Simulation summary

| formula | symmetry | case | theory | remark | result |
|---|---|---|---|---|---|
| h-BN-like AlN with 16.7% La substitution on the cation sublattice, layers constrained to be planar | - | on a wurtzite-phase (0001) template at +3% epitaxial strain, single quasirandom Al₄₀La₈N₄₈ supercell | DFT (LDA) | not checked against measurements | unit-cell edge length a 3.321 Å; unit-cell dimension along the c axis 4.659 Å |
| 3C-SiC | F-43m | Te on C's site, charge +1, 1 unpaired electron, no free-carrier scattering, 1e20 defects/cm³ | HSE06 (partly with r2SCAN force constants) + T-matrix and Boltzmann transport | the same calculation in r2SCAN missed its lab check on dopants that give free carriers; the defect's scattering is probably a little low; leaves out scattering by the defect's spin or reorientation; may not be converged in the phonon mesh | lattice thermal conductivity κ_L at 200 K 227 W/m-K; lattice thermal conductivity κ_L at 400 K 152 W/m-K; lattice thermal conductivity κ_L at 600 K 115 W/m-K |
| second intermediate in the aqueous cleavage of the Si-N bond of Si(NHSiH3)2(NH2)-NHSiH3 (a cluster model of silicon nitride) by HF with H3O⁺ | - | 3 further explicit waters, etchant at 1 mol/L, its parts already together, associative path; at this point: adduct | ωB97M-V/SMD//B3LYP-D4 | - | Wiberg index of the scissile Si–N bond to the leaving group 0.53; intrinsic atomic orbital partial charge on the central silicon atom 1.76 e; leaving-nitrogen IAO charge -0.96 e; Si–F Wiberg index for the newly created bond 0.45 |
| HfO₂ | - | O primary knock-on atom (PKA), baddeleyite structure, monoclinic angle β = 99°, a < b < c, 0 K, cell size 192 atoms, knock-on atom 4-coordinated by hafnium, initial kinetic energy 24.8 eV, directed about 3° from [010] and 48° from one of its outward bond vectors, recoil axis offset 0.4 Å from the oxygen atom 2.7 Å ahead, single simulation | HSE06 on r2SCAN geometries | not checked against measurements; may be off, as a trajectory didn't conserve energy well | trajectory's peak potential energy above that of the defect-free crystal 18.09 eV |